- decomposition of surface-bound SiFCH3 to surface-bound CH3 and SiF on silicon-terminated Mo5Si3(110): harmonic transition-state theory on rev-vdW-DF2 (remark: this method missed its lab check on barriers) log10 of the forward rate constant in s⁻¹ at 200 °C -3.2, log10 of the forward rate constant in s⁻¹ at 300 °C -0.5, log10 of the forward rate constant in s⁻¹ at 400 °C 1.4, log10 of the reverse reaction rate per site in s⁻¹ at unit coverages and 300 °C 2.9
- reaction Ni(cyclo[C(CHCH3)CHCHCHCH])(EtCp)* → Ni(EtCp)* + cyclo[C(CHCH3)CHCHCHCH]* on Al-terminated NiAl(100): harmonic transition-state theory on optB88-vdW//rev-vdW-DF2 (remark: the same calculation in rev-vdW-DF2 missed its lab check on barriers; a bond is so stretched that an adsorbate may be little more than its pieces) log10 of the forward rate constant in s⁻¹ at 200 °C 5.1, log10 of the forward rate constant in s⁻¹ at 300 °C 6.3, log10 of the forward rate constant in s⁻¹ at 400 °C 7.1
- CH2C(CH)CH2(ads) → CH2C(C)CH2(ads) + H(ads) on RuAl(110) with mixed Al/Ru termination: harmonic transition-state theory on rev-vdW-DF2 (remark: this method missed its lab check on barriers) log10 of the forward rate constant in s⁻¹ at 200 °C 7.7, log10 of the forward rate constant in s⁻¹ at 300 °C 8.6, log10 of the forward rate constant in s⁻¹ at 400 °C 9.3, log10 of the reverse reaction rate per site in s⁻¹ at unit coverages and 300 °C 7.1
- elementary step NH3* + I* → NH2* + HI* on Si/Ti-terminated Ti5Si3(0001): harmonic transition-state theory on rev-vdW-DF2 (remark: this method missed its lab check on barriers; the program warned about an electronic state; the saddle has no imaginary mode on a rigid slab; the barrier may be too low, as DFT didn't follow the whole path; a much lower path may exist) log10 of the forward rate constant in site⁻¹ s⁻¹ at 200 °C and unit coverages -11.8, log10 of the forward rate constant in site⁻¹ s⁻¹ at 300 °C and unit coverages -7.6, log10 of the forward rate constant in site⁻¹ s⁻¹ at 400 °C and unit coverages -4.6, log10 of the reverse reaction rate per site in s⁻¹ at unit coverages and 300 °C 6.2
- reaction Rh(acac)(cod)* → Rh(CH3C(O)CHC(CH2)O)(cod)* + H* on Rh(111) precovered with 23.5 B per nm², 1.57 nm² cell, acac: acetylacetonate, cod: 1,5-cyclooctadiene: harmonic transition-state theory on rev-vdW-DF2 (remark: this method missed its lab check on clean surfaces' barriers; the surface itself rearranges; an adsorbed state may be short-lived; the layer has a lower arrangement that the search missed; the search may have missed a lower arrangement of the layer; may be too fast, as any rise to the separated fragments isn't counted) log10 of the forward rate constant in s⁻¹ at 200 °C 0.9, log10 of the forward rate constant in s⁻¹ at 300 °C 2.8, log10 of the forward rate constant in s⁻¹ at 400 °C 4.2
- CH3CH2I(a) → CH2CH2I(a) + H(a) on Ru(0001) precovered with 1.3 1,5-COD/nm², 1.59 nm² cell, cod: 1,5-cyclooctadiene: harmonic transition-state theory on RPBE//rev-vdW-DF2 (remark: the saddle is mainly another motion than the bond's breaking; may be too fast, as any rise to the separated fragments isn't counted; a reactant or product has no intact minimum; further bonds break past the saddle) log10 of the forward rate constant in s⁻¹ at 200 °C 12.1, log10 of the forward rate constant in s⁻¹ at 300 °C 12.3, log10 of the forward rate constant in s⁻¹ at 400 °C 12.4
- reaction HF* → F* + H* on Ru/Si-terminated CsCl-type RuSi(110) precovered with 10.3 F per nm², 0.97 nm² cell: harmonic transition-state theory on rev-vdW-DF2 (remark: this method missed its lab check on clean surfaces' barriers; the surface itself rearranges; the layer rearranges into a lower form than its reference; the layer has a lower arrangement that the search missed; the barrier may be too high, as the path starts above the reactants' lowest state; counts from the reactant's rearranged layer; the top may be too high, as its layer is in a higher form than the reactant's; the search may have missed a lower arrangement of the layer; may include a further rebuilding of the surface; the layer is metastable; a lower path, on which other bonds change too, may exist) log10 of the forward rate constant in s⁻¹ at 200 °C -5.1, log10 of the forward rate constant in s⁻¹ at 300 °C -2.0, log10 of the forward rate constant in s⁻¹ at 400 °C 0.2
- reaction H2* → 2 H* on Si-terminated IrSi(011) (axes b < a < c) precovered with 8.9 Cl per nm², 1.57 nm² cell: harmonic transition-state theory on RPBE//rev-vdW-DF2 (remark: the reactant is unbound in this method, so this means little) log10 of the forward rate constant in s⁻¹ at 200 °C 12.8, log10 of the forward rate constant in s⁻¹ at 300 °C 12.8, log10 of the forward rate constant in s⁻¹ at 400 °C 12.8
- elementary step *Hf(NH2)Br4 → *Hf(HBr)(NH)Br3 on the Hf/N-terminated (100) surface of HfN: harmonic transition-state theory on optB88-vdW//rev-vdW-DF2 (remark: the same calculation in rev-vdW-DF2 missed its lab check on barriers) log10 of the forward rate constant in s⁻¹ at 200 °C -3.4, log10 of the forward rate constant in s⁻¹ at 300 °C -0.3, log10 of the forward rate constant in s⁻¹ at 400 °C 1.9, base-10 logarithm of the reverse reaction rate constant in s⁻¹ at 300 °C 12.3
- the reaction SiH3N(CH3)2* → SiH2N(CH3)2* + H* on Si-terminated C54-TiSi2(111) precovered with 13.2 F per nm², 1.36 nm² cell: harmonic transition-state theory on r2SCAN+rVV10//rev-vdW-DF2 (remark: the same calculation in rev-vdW-DF2 missed its lab check on clean surfaces' barriers; the surface itself rearranges; the layer rearranges into a lower form than its reference; it may split as it lands; the layer has a lower arrangement that the search missed; the barrier may be too high, as the path starts above the reactants' lowest state; counts from the reactant's rearranged layer; the top may be too high, as its layer is in a higher form than the reactant's; the search may have missed a lower arrangement of the layer; may include a further rebuilding of the surface; the layer is metastable; may be too fast, as any rise to the separated fragments isn't counted) log10 of the forward rate constant in s⁻¹ at 200 °C 0.5, log10 of the forward rate constant in s⁻¹ at 300 °C 2.9, log10 of the forward rate constant in s⁻¹ at 400 °C 4.6
- Ta(CH3)Cl2* + NH3* formation from Ta(CH3)(NH3)Cl2* on the (10-11) plane of ε-TaN with a terminating N layer: harmonic transition-state theory on RPBE//rev-vdW-DF2 (remark: no saddle was found on the path) log10 of the forward rate constant in s⁻¹ at 200 °C 7.5, log10 of the forward rate constant in s⁻¹ at 300 °C 8.6, log10 of the forward rate constant in s⁻¹ at 400 °C 9.4, log10 of the reverse reaction rate per site in s⁻¹ at unit coverages and 300 °C 1.1
- reaction TiBr4* → TiBr3* + Br* on Al-terminated γ-TiAl(110) precovered with 8.8 H per nm², 1.37 nm² cell: harmonic transition-state theory on RPBE//rev-vdW-DF2 (remark: may be too fast, as any rise to the separated fragments isn't counted) log10 of the forward rate constant in s⁻¹ at 200 °C 9.7, log10 of the forward rate constant in s⁻¹ at 300 °C 10.3, log10 of the forward rate constant in s⁻¹ at 400 °C 10.7, log₁₀ of the reaction probability per gas-surface collision at 300 °C, without blocking by the layer 0.0
- decomposition of surface-bound Al(CH2CHCH2)Cl2 to surface-bound AlCl2 and CH2CHCH2 on aluminum-terminated Ni2Al3(10-11): harmonic transition-state theory on RPBE//rev-vdW-DF2 log10 of the forward rate constant in s⁻¹ at 200 °C 8.6, log10 of the forward rate constant in s⁻¹ at 300 °C 9.3, log10 of the forward rate constant in s⁻¹ at 400 °C 9.9, log10 of the reverse reaction rate per site in s⁻¹ at unit coverages and 300 °C 4.7, log10 of the probability of reaction per surface impingement from the gas at 300 °C 0.0
- reaction SiBrCl3* → SiCl3* + Br* on Si-terminated ZrSi2(021) (axes c < a < b): harmonic transition-state theory on RPBE//rev-vdW-DF2 (remark: DFT didn't follow the whole path; the reactant is unbound in this method, so this means little) log10 of the forward rate constant in s⁻¹ at 200 °C 5.8, log10 of the forward rate constant in s⁻¹ at 300 °C 7.0, log10 of the forward rate constant in s⁻¹ at 400 °C 7.8
- scission of surface-bound CH3N(CH)CH2 into surface-bound CH3NCH2 and CH on Pt(111): harmonic transition-state theory on optB88-vdW//rev-vdW-DF2 (remark: the same calculation in rev-vdW-DF2 missed its lab check on barriers) log10 of the forward rate constant in s⁻¹ at 200 °C -0.5, log10 of the forward rate constant in s⁻¹ at 300 °C 1.8, log10 of the forward rate constant in s⁻¹ at 400 °C 3.4, log10 of the reverse reaction rate per site in s⁻¹ at unit coverages and 300 °C 1.5
- the reaction SiH3Cl* → SiH2Cl* + H* on Si-terminated TaSi2(10-12) precovered with 15.7 F per nm², 1.53 nm² cell: harmonic transition-state theory on optB88-vdW//rev-vdW-DF2 (remark: the same calculation in rev-vdW-DF2 missed its lab check on clean surfaces' barriers; the surface itself rearranges; the layer rearranges into a lower form than its reference; an adsorbed state may be short-lived; it may split as it lands; the layer has a lower arrangement that the search missed; counts from the reactant's rearranged layer; the top may be too high, as its layer is in a higher form than the reactant's; the search may have missed a lower arrangement of the layer; may include a further rebuilding of the surface; the saddle is mainly another motion than the bond's breaking) log10 of the forward rate constant in s⁻¹ at 200 °C -4.5, log10 of the forward rate constant in s⁻¹ at 300 °C -1.9, log10 of the forward rate constant in s⁻¹ at 400 °C 0.0